Crystal, Space group, System, Theory, Remark, Result
Ti2Se3, R-3c, "+1% biaxial strain in the (0001) plane, other dimensions held", HSE06, -, elastic strain energy 1.795 meV per atom; avg. in-plane stress (+ = tension) 1.368 GPa
Na2AgCl3, Immm, -2% biaxial strain in the (001) plane, PET-OMat-S+D3(BJ) (machine-learned potential), -, elastic strain energy 2.910 meV per atom; avg. in-plane stress (+ = tension) -1.107 GPa
Hg2Zn3S2Te3, R3m, "+1% biaxial strain in the (10-10) plane, other dimensions held", PBEsol, -, elastic strain energy 1.967 meV per atom; avg. in-plane stress (+ = tension) 1.165 GPa
KCuCl2, I-42d, -1.5% biaxial strain in the (001) plane, r²SCAN, -, elastic strain energy 1.894 meV per atom; avg. in-plane stress (+ = tension) -0.832 GPa
GeS, P3m1, +2% biaxial strain in the (0001) plane, LDA, doubtful: it relaxed to a cell whose proportions differ from the given one's by over 8%, elastic strain energy 5.176 meV per atom; avg. in-plane stress (+ = tension) 1.953 GPa
LiCa2PSe, P4/mmm, -3% biaxial strain in the (001) plane, LAK, -, elastic strain energy 22.59 meV per atom; avg. in-plane stress (+ = tension) -4.654 GPa
YScAlN3, P3m1, -2% uniaxial strain along [0001], PET-OMat-S (machine-learned potential), -, elastic strain energy 5.414 meV per atom; stress along the uniaxial loading direction (positive for tension) -7.481 GPa
ReB2-type RuB2, P6_3/mmc, "+2% uniaxial strain along [0001], other dimensions held", LDA, -, elastic strain energy 9.148 meV per atom; stress along the uniaxial loading direction (positive for tension) 16.81 GPa
MgZnO2, I4_1/amd, -0.8% uniaxial strain along [001], r²SCAN, -, elastic strain energy 0.432 meV per atom; stress along the uniaxial loading direction (positive for tension) -1.494 GPa
Ra2YMoO6, Fm-3m, "+1.5% biaxial strain in the (001) plane, other dimensions held", PET-MAD-S 1.6 (machine-learned potential), -, elastic strain energy 5.761 meV per atom; avg. in-plane stress (+ = tension) 3.951 GPa
In4P3As, P3m1, +0.8% uniaxial strain along [0001], PET-MAD-S 1.6 (machine-learned potential), -, elastic strain energy 0.534 meV per atom; stress along the uniaxial loading direction (positive for tension) 0.838 GPa
TlCoCl3, P6_3/mmc, -0.8% biaxial strain in the (10-10) plane, PET-OMat-S (machine-learned potential), -, elastic strain energy 0.391 meV per atom; avg. in-plane stress (+ = tension) -0.320 GPa
Ta, Im-3m, "+2% uniaxial strain along [001], other dimensions held", PET-OMat-S (machine-learned potential), -, elastic strain energy 4.886 meV per atom; stress along the uniaxial loading direction (positive for tension) 4.267 GPa
ZnO, P6_3mc, "+1% biaxial strain in the (11-20) plane, other dimensions held", r²SCAN, -, elastic strain energy 2.389 meV per atom; avg. in-plane stress (+ = tension) 3.182 GPa
3R-WS2, R3m, +3.6% uniaxial strain along [11-20], LDA, -, elastic strain energy 15.34 meV per atom; stress along the uniaxial loading direction (positive for tension) 7.827 GPa
orthorhombic AgAlO2, -, +4.5% uniaxial strain along [001], PBEsol, -, elastic strain energy 10.28 meV per atom; stress along the uniaxial loading direction (positive for tension) 6.103 GPa
CdSn2Se2Te, P3m1, +3% biaxial strain in the (0001) plane, r²SCAN, -, elastic strain energy 11.39 meV per atom; avg. in-plane stress (+ = tension) 2.175 GPa
V2SiO5, I4_1/amd, "-4.5% uniaxial strain along [001], other dimensions held", PBEsol, doubtful: two programs disagree under PBEsol, elastic strain energy 17.33 meV per atom
TiS3, Cmcm, "+1.5% biaxial strain in the (010) plane, other dimensions held", r²SCAN+rVV10, -, elastic strain energy 4.197 meV per atom; avg. in-plane stress (+ = tension) 2.295 GPa
CsRbNaAlH6, F-43m, "+1% biaxial strain in the (001) plane, other dimensions held", PBEsol, -, elastic strain energy 0.556 meV per atom; avg. in-plane stress (+ = tension) 0.598 GPa
Ga3Al2BAs6, P3m1, +0.8% biaxial strain in the (0001) plane, MS2, -, elastic strain energy 1.430 meV per atom; avg. in-plane stress (+ = tension) 1.368 GPa
In2Al2NP3, Pmm2, +1.5% uniaxial strain along [010], r²SCAN+SOC, -, elastic strain energy 1.880 meV per atom; stress along the uniaxial loading direction (positive for tension) 1.995 GPa
Ag4TiTe4, I-42m, -4.5% biaxial strain in the (110) plane, optB88-vdW, -, elastic strain energy 26.36 meV per atom; avg. in-plane stress (+ = tension) -3.316 GPa
BeZnSe2, P-4m2, -2% uniaxial strain along [001], PBEsol, -, elastic strain energy 1.835 meV per atom; stress along the uniaxial loading direction (positive for tension) -1.365 GPa